NbRuPt2 in P4/mmm
functional: PET-MAD-S 1.6 (machine-learned potential)
compression modulus: 235 GPa

CdZn2S3 in I-4m2, +0.75% biaxial strain in the (001) plane
functional: DFT (r2SCAN)
calculated energy gap: 2.13 eV

Co2SbAsSe2 in P21
functional: PET-MAD-S 1.6 (machine-learned potential)
remark: without LO-TO splitting
highest phonon wavenumber at q = 0 (without LO–TO splitting): 293 cm-1

Na3HgF6 in R3, no. 146, pressure: 8 GPa
functional: PET-MAD-S 1.6 (machine-learned potential)
volume: 12.3 Å³/atom

ScGa2Al3 in P-4m2, no. 115
functional: SevenNet-0 (machine-learned potential)
volume: 18.4 Å³/atom

ordered Hf0.75Zr0.25N in Cmmm, no. 65
functional: DFT-LDA
formation energy: -2.21 eV/atom

Si2GeC in Cm, no. 8
functional: DFT (r2SCAN)
volume: 15.9 Å³/atom

ordered CaI0.5Cl1.5 in Cm, no. 8
functional: DFT-LDA
remark: doubtful: it includes the strain energy of another functional's geometry
CaI2–CaCl2 mixing energy (R-3m endmembers as reference): 13.21 meV atom⁻¹